r2SCAN with HSE06 band edges predicts that interstitial calcium in scheelite-type CaSeO₄ (remark: further charges may be stable) has a ZPL (h⁺ capture at q = 0) of 3.32 eV, a Franck–Condon shift for hole capture at charge 0 of 1.41 eV, an average vibrational quantum for hole capture by a center of charge 0 of 42 meV, a lower bound on the HR factor for hole capture at charge 0 of 33.8, a classical activation energy for non-radiative capture of a hole by the defect with charge 0 of 0.64 eV and an emission maximum assuming radiative hole capture by a center of charge 0 of 1.90 eV. r2SCAN predicts that SmIr₃B₂ (P6/mmm) has a magnitude of C_Q(B) of 0.251 MHz and a maximum boron nuclear quadrupole resonance (NQR) frequency of 0.125 MHz. r2SCAN with HSE06 band edges gives titanium replacing aluminum in YAlF₆ (Fm3̄m) (under the most favorable growth conditions for the defect) a formation energy at the VBM for charge state +1 of -5.40 eV, a formation energy at the VBM for charge state 0 of 0.28 eV, a formation energy at the VBM for charge state -1 of 8.70 eV and a formation energy at the VBM for charge state -2 of 18.39 eV. r2SCAN+rVV10 predicts that a film of niobium arsenide (001) on platinum diphosphide (100) (remark: this method failed a lab check: work of separation) has a work of separation W_sep of 2.02 J/m^2. r2SCAN predicts that YAuSi (P6₃/mmc) has a V_zz at the Si nucleus of -0.70 ×10²¹ V/m². r2SCAN + SOC predicts that Sr₃In₅ (Cmcm) (remark: The undoped crystal's own electrons and holes change the coefficient by 10 μV/K or more up to 10²¹ per cm³ at 300 K, up to 10²¹ at 600 K and up to 10²¹ at 900 K, and the second set's often at heavier doping and lower temperature too. Those values hang on the overlap, and on giving electrons and holes the same relaxation time. r2SCAN can close a real gap. HSE06 gives these bands no gap) has an undoped thermopower S at 300 K with relaxation time inversely proportional to the DOS of 0 uV/K, an undoped thermopower S at 600 K with relaxation time inversely proportional to the DOS of 4 uV/K and an undoped thermopower S at 900 K with relaxation time inversely proportional to the DOS of 7 uV/K. r2SCAN with HSE06 band edges gives Y on Ba's site in Ba2LaNbO6 (C2/m) (in the growth that favours it most) (remark: further charges may be stable) an energy of defect formation with the Fermi level at the gap centre of 0.76 eV. HSE06 + SOC predicts that negative charge carriers (e⁻) in BaAl₂Ti₂O₈ (P3̄) (remark: The electrons are so heavy that they may hop rather than move in bands, which the calculation assumes) has a Seebeck coefficient S at T = 300 K and doping concentration 1e+18 cm⁻³ of -801 uV/K, a Seebeck coefficient S at T = 300 K and doping concentration 1e+19 cm⁻³ of -603 uV/K, a Seebeck coefficient S at T = 300 K and doping concentration 1e+20 cm⁻³ of -405 uV/K and a Seebeck coefficient S at T = 300 K and doping concentration 1e+21 cm⁻³ of -212 uV/K.